First-principles data

monoclinic Cs$_{2}$K$_{2}$Ti$_{3}$F$_{12}$ in C2/m, No. 12 | r2SCAN+U | crystal density: 3.95 g/cm3
monoclinic BeGeF$_{4}$ in P2$_{1}$, No. 4 | r2SCAN+rVV10 | crystal density: 3.35 g/cm3 | formation energy with respect to competing phases: 25 meV per atom | atomization energy per atom: 4.76 eV atom⁻¹
OsNb4N3H2 in P63/mmc, no spin | r2SCAN | atomic volume: 10.1 Å3/atom
monoclinic V$_{2}$O$_{3}$(OH)$_{2}$ in C2/m, No. 12 | r2SCAN+U+rVV10 | atomic volume: 9.5 Å3/atom
orthorhombic ZrMn$_{2}$Co$_{2}$P$_{2}$ in Pnnm, No. 58 | r2SCAN | atomic volume: 12.8 Å3/atom
orthorhombic CrRe$_{3}$B$_{2}$ in Cmcm, No. 63 | r2SCAN | crystal density: 15.89 g/cm3 | formation energy with respect to competing phases: 33 meV per atom | atomization energy per atom: 6.67 eV atom⁻¹ | density of states at the Fermi level: 0.55 per eV per atom
Ba2SbI in Fm-3m | r2SCAN | heat of formation: -1.57 eV atom⁻¹
triclinic BaV$_{3}$S$_{6}$ in P-1, No. 2 | r2SCAN | heat of formation: -1.43 eV atom⁻¹
monoclinic Bi$_{2}$OCl$_{2}$F$_{2}$(001) surface in C2/m, No. 12 | r2SCAN+rVV10 | E$_{surf}$: 0.21 J m⁻²
tetragonal Ni$_{9}$Bi in P4/mmm, No. 123, double counting: fixed, kelvin: 600 | PBEsol+DMFT at 600 K with a fixed double counting, paramagnetic | paramagnetic DMFT band gap: 0.0 eV | correlation-induced mass enhancement calculated with DMFT: 2.0 | electronic specific heat coefficient γ per formula unit from dynamical mean-field theory: 142.3 mJ/(mol K²) | largest PM-state long-lived site magnetic moment along one axis calculated with DMFT: 0.3 μB | largest DMFT instantaneous on-site magnetic moment (z component): 1.04 μB
hexagonal Sc$_{2}$IrAl$_{3}$ in P6$_{3}$/mmc, No. 194 | r2SCAN | crystal density: 5.90 g/cm3 | atomization energy per atom: 5.19 eV atom⁻¹ | density of states at the Fermi level: 0.39 per eV per atom
rhombohedral NaNi$_{3}$F$_{12}$ in R-3, No. 148 | r2SCAN+U (remark: the magnetic order is undecided) | highest magnetic moment on any atom: 2.20 μB | magnetisation μ$_{0M}$: 0.19 T | magnetic energy difference ΔE = E$_{other}$ − E$_{FM}$ (lowest-energy other order): 0.0 meV per magnetic atom
(AsBr2Cl2)(BrCl2) in P21212 | r2SCAN+D4 | crystal density: 2.79 g/cm3 | formation energy with respect to competing phases: 70 meV per atom
orthorhombic GdReOs in Cmcm, No. 63 | r2SCAN | highest magnetic moment on any atom: 7.09 μB | magnetisation μ$_{0M}$: 1.46 T | absolute DOS spin polarization at E$_{F}$: 3 % | magnetic energy difference ΔE = E$_{other}$ − E$_{FM}$ (lowest-energy other order): 13 meV per magnetic atom
monoclinic Tl$_{2}$PdBr$_{5}$Cl in Cm, No. 8 | r2SCAN+rVV10 | atomic volume: 28.5 Å3/atom
LuHf2Ir3Sn3 in Imm2 | r2SCAN | heat of formation: -0.78 eV atom⁻¹
tetragonal MgRh$_{2}$Ge in I4/mmm, No. 139 | r2SCAN | atomic volume: 13.9 Å3/atom
rhombohedral NaNb(BO$_{3}$)$_{2}$ in R-3c, No. 167 | r2SCAN | atomic volume: 11.2 Å3/atom
tetragonal K$_{2}$GaF$_{5}$ in P4/mmm, No. 123 | r2SCAN+rVV10 | calculated minimum direct band gap: 6.62 eV
monoclinic Pr$_{2}$NiPtO$_{6}$ in P2$_{1}$/c, No. 14 | r2SCAN | crystal density: 8.53 g/cm3 | formation energy with respect to competing phases: -21 meV per atom
orthorhombic CsSnI$_{3}$ in Pnma, No. 62 | r2SCAN+rVV10 | calculated E$_{g}$: 0.80 eV
K2Cu3Te3 in P4/nmm | r2SCAN | crystal density: 5.12 g/cm3 | formation energy with respect to competing phases: 54 meV per atom | atomization energy per atom: 3.05 eV atom⁻¹ | density of states at the Fermi level: 0.43 per eV per atom
tetragonal Li$_{5}$GaSe$_{4}$ in I-42m, No. 121 | HSE06 | atomic volume: 20.2 Å3/atom
monoclinic Li$_{5}$V$_{3}$O$_{8}$ in C2, No. 5 | HSE06 | E$_{g}$^HSE06: 1.88 eV
rhombohedral AgIn$_{2}$S$_{3}$Cl in R-3m, No. 166 | r2SCAN+rVV10 | atomic volume: 22.9 Å3/atom
tetragonal P$_{4}$N$_{4}$Br$_{8}$ in I-4, No. 82 | r2SCAN+rVV10 | heat of formation: -0.39 eV atom⁻¹
hexagonal Hf$_{9}$Mo$_{4}$Si in P6$_{3}$/mmc, No. 194 | r2SCAN | crystal density: 12.00 g/cm3 | formation energy with respect to competing phases: 9 meV per atom | atomization energy per atom: 6.26 eV atom⁻¹ | density of states at the Fermi level: 0.60 per eV per atom
tetragonal MnCdBi in P4/nmm, No. 129 | the learned potential PET-OMATPES, at its own relaxed structure and not DFT's | volume V after geometry optimisation with a machine-learned force field: 23.75 Å3/atom | MLIP formation energy (MLIP-relaxed structures): -0.029 eV atom⁻¹ | MLIP energy above competing phases (MLIP-relaxed structures): 54 meV per atom
hexagonal SmPdTl in P-62m, No. 189 | r2SCAN (remark: 4f moments left out) | magnetic moment per atom: 0.00 μ_B/atom
cubic perovskite BaVO$_{3}$ | r2SCAN+rVV10 | heat of formation: -3.04 eV atom⁻¹
trigonal MnAg$_{11}$O$_{2}$ in P-3m1, No. 164 | r2SCAN | highest magnetic moment on any atom: 2.91 μB | magnetisation μ$_{0M}$: 0.00 T | absolute DOS spin polarization at E$_{F}$: 0.0 % | magnetic energy difference ΔE = E$_{other}$ − E$_{FM}$ (lowest-energy other order): -42 meV per magnetic atom
cubic Mn$_{2}$RuBe in F-43m, No. 216 | r2SCAN | bulk modulus: 148 GPa